DFT results

r2SCANh gives KCdCl2Br (P4/mmm, No. 123) a theoretical minimum vertical band gap of 3.509 eV.